Calculated properties

SiO2 (amorphous, OH surface density 4.1/nm²), etch step (*O)2Si(OH)2 + H2O(g) + H2O(g) → (*O)Si(OH)3 + *OH + H2O(g) (H2O breaking the Si-O back bond, with a second H2O as the proton's relay; once the site has reacted with 1 H2O), at the Si atom initially coordinated to four O atoms at 1.62, 1.63, 1.63 and 1.64 Å, breaking the 1.63 Å bond, 1.45 nm² supercell / RPBE//r²SCAN+rVV10 (remark: not checked against measurements; one patch of a glass that a learned potential made; one site of one small amorphous model; the surface is metastable, as it has a lower form) / coadsorption energy E_coads of both reactant molecules (negative = bound) -0.89 eV / E(separated products) − E(separated reactants) -0.21 eV / ΔE_rxn (separated reactants → separated products, best site found) -0.51 eV / E(adsorbed products) − E(separated reactants) -0.45 eV / desorption energy E_des of the volatile product 0.25 eV
F-terminated Si(100)-(2×1) (one F per dimer atom), etch step (*Si)2(*SiF)SiF + H2O(g) + H2O(g) → (*Si)2(*SiF)Si(OH) + HF(g) + H2O(g) (H2O replacing F, with a second H2O as the proton's relay), 1.18 nm² supercell / HSE06-D3(BJ)//r²SCAN+rVV10 (remark: not checked against measurements) / coadsorption energy E_coads of both reactant molecules (negative = bound) -1.01 eV / E(separated products) − E(separated reactants) 0.25 eV / E(adsorbed products) − E(separated reactants) -0.78 eV / energy change on desorption of both gaseous product molecules 1.02 eV